Calculated properties

[DFT-PBE] Ni6Cd2B (Fm-3m, #225): formation energy = -0.08 eV per atom
[r2SCAN+U] Rb2LiCoF6 (P63mc, #186): formation energy = -2.78 eV per atom
[r2SCAN+rVV10] zirconium monobromide (P4/nmm, #129): formation energy = -0.89 eV per atom
[DFT-r2SCAN] GdPd2Bi (I4/mmm): formation energy = -0.73 eV per atom
[r2SCAN+U] Na2Ni3O6(O2) (P-1, #2): formation energy = -0.98 eV per atom
[DFT-r2SCAN] rock-salt lanthanum monoselenide (Fm-3m, #225): formation energy = -2.26 eV per atom [lab value: formation enthalpy = -398.5 kJ/mol (298 K)]
[DFT-r2SCAN] Sr4AgPSe2 (Cmmm, #65): formation energy = -1.56 eV per atom
[r2SCAN+U] Ti3F11 (C2, #5): formation energy = -3.52 eV per atom
[DFT-r2SCAN] Cd2GeSi3As4 (P1, #1): formation energy = -0.11 eV per atom
[DFT-r2SCAN] Cs2LiVO4 (Cmc21): formation energy = -2.45 eV per atom
[DFT-HSE06] double perovskite Sr2FeIrO6 (C2/m, #12): formation energy = -1.93 eV per atom
[r2SCAN+rVV10] IrSeCl (P63mc, #186): formation energy = -0.52 eV per atom